When gas-phase ligand exchange between Ga(CH3)3 and BBr3 to form Ga(CH3)2Br and BBr2CH3 is calculated with ωB97X-D3(BJ), the Ga-C distance (reacting bond in the first reactant) is 1.97 Å, the Ga-C Mayer bond order (reacting bond in the first reactant) is 1.03, the Hirshfeld charge on the Ga in the first reactant is 0.52 e, the B-Br distance (reacting bond in the second reactant) is 1.89 Å, the B-Br Mayer bond order (reacting bond in the second reactant) is 1.38 and the Hirshfeld charge on the B in the second reactant is 0.09 e. When Ga(CH3)3 + CH3CH2OH → Ga(CH3CH2O)(CH3)2 + CH4 (gas-phase protonolysis) is calculated with ωB97X-D3(BJ), the Ga-C distance (reacting bond in the first reactant) is 1.97 Å, the Ga-C Mayer bond order (reacting bond in the first reactant) is 1.03, the Hirshfeld charge on the Ga in the first reactant is 0.52 e, the H-O distance (reacting bond in the second reactant) is 0.96 Å and the H-O Mayer bond order (reacting bond in the second reactant) is 0.98.